near-interfacial H_i defect in an a-SiO2/a-InGaZnO4 stack, 5.7 Å deep in the amorphous SiO2 measured from interface #1, number of bonds: 1 to O for charge +1 e, 1 to Si for charge -1 e
functional: TASK
remark: one site in one model; shallow levels aren't counted; its depth differs with its charge
charge state stable throughout the band gap of amorphous InGaZnO4: 1 e